With r²SCAN with a full core hole, we obtain for a hydroxyl's O at interstitial H (charge +1) in amorphous phase of In-Ga-Zn-O with 5:1:6 cation stoichiometry (remark: such values missed their lab check; a learned potential made the glass; some sites aren't minima in HSE06; some sites include a lasting rearrangement of the glass) a scatter (1σ) of the shift of the centroid of the O K-edge absorption (over 30 sites) of 0.22 eV, a shift of the centroid of the O K-edge absorption (relative to the same atom without the defect, mean over the 11 sites where it's bonded to 2 In and 1 Zn) of 0.92 eV, a shift of the centroid of the O K-edge absorption (relative to the same atom without the defect, mean over the 7 sites where it's bonded to 3 In) of 1.07 eV and a shift of the centroid of the O K-edge absorption (relative to the same atom without the defect, mean over the 8 sites where it's bonded to 1 In and 2 Zn) of 0.93 eV.
Calculations on a hydroxyl's O at interstitial H (charge +1) in amorphous phase of In-Ga-Zn-O with 3:1:2 cation stoichiometry with LAK with a full core hole on r²SCAN geometries (remark: such values missed their lab check; a learned potential made the glass; some sites aren't minima in HSE06; some sites include a lasting rearrangement of the glass) yield a scatter (1σ) of the shift of the centroid of the O K-edge absorption (over 29 sites) of 0.24 eV, a shift of the centroid of the O K-edge absorption (relative to the same atom without the defect, mean over the 3 sites where it's bonded to 2 In) of 1.05 eV, a shift of the centroid of the O K-edge absorption (relative to the same atom without the defect, mean over the 9 sites where it's bonded to 2 In and 1 Zn) of 0.95 eV and a shift of the centroid of the O K-edge absorption (relative to the same atom without the defect, mean over the 6 sites where it's bonded to 3 In) of 0.98 eV.